DFT results

compound & symmetry & case & functional & result & expt. \\
\hline
Cd2ScTaO6 & P21/c & - & r2SCAN & ρ 7.59 g/cm³; energy relative to the most stable decomposition products -4 meV atom⁻¹; energy of cohesion 5.71 eV/atom & - \\
Hf$_{4}$Nb$_{2}$Pt$_{6}$In$_{4}$SnSb & No. 5 & - & r2SCAN & formation energy -0.69 eV/atom & - \\
Ti$_{16}$Ni$_{47}$ & No. 12 & NSP calculation & r2SCAN & formation energy -0.44 eV/atom & - \\
LaSc$_{2}$O$_{4}$ & No. 12 & - & r2SCAN & ρ 5.42 g/cm³; energy relative to the most stable decomposition products 85 meV atom⁻¹; total DOS at the Fermi energy 0.22 per eV per atom & - \\
(01$\bar{1}$1) lutetium oxysulphide surface & No. 164 & - & r2SCAN & VBM depth below vacuum 5.49 eV & - \\
Ruddlesden–Popper Sr$_{3}$Ti$_{2}$O$_{7}$ & No. 139 & - & the study of doping limits (r²SCAN, against HSE06's band edges) & p-type Fermi level limit above E$_{v}$ 1.29 eV; n-type dopability limit below the conduction-band minimum (CBM) -1.34 eV & - \\
SnGe$_{2}$Si & No. 122 & - & r²SCAN+rVV10 & formation energy 0.04 eV/atom & - \\
Wadsley–Roth titanium niobate & - & - & r²SCAN+U & rigidity modulus 68 GPa; elastic modulus (E) 180 GPa & - \\
(01$\bar{1}$2) Tm$_{2}$Rh$_{3}$Ge surface & No. 166 & - & RPBE & adsorption energy of atomic carbon at the GGA-RPBE level 1.66 eV & - \\
Na2MgGeO4 & Pc & - & HSE06 & calculated smallest valence-to-conduction band separation at the same k-point 5.24 eV; ρ 3.20 g/cm³; energy relative to the most stable decomposition products -14 meV atom⁻¹ & - \\
RuTaO$_{5}$ & No. 14 & V$_\text{O}^{0}$ defect & r2SCAN & change in total supercell magnetisation on introducing a vacancy 0.56 μ_B & - \\
Er$_{3}$Ru$_{2}$GaGe$_{2}$ & No. 36 & - & r2SCAN & ρ 9.77 g/cm³; total DOS at the Fermi energy 0.53 per eV per atom & - \\
nickel monoboride & No. 63 & - & revTPSS & ρ 7.38 g/cm³; total DOS at the Fermi energy 0.27 per eV per atom & density 7.13 g/cm³ (CrB type) \\
Ti$_{3}$O & No. 51 & - & r2SCAN & bulk modulus B$_{0}$ 153 GPa & - \\
Rb$_{2}$Si$_{4}$O$_{9}$ & No. 176 & - & an optimally tuned hybrid (PBE-based, with a spin-orbit correction) & calculated E$_{g}$^dir − E$_{g}$ (optimally tuned hybrid) 0.37 eV & - \\
trisodium arsenide & No. 194 & - & HSE06 & calculated smallest valence-to-conduction band separation at the same k-point 0.78 eV; calculated band gap including spin-orbit coupling 0.69 eV & - \\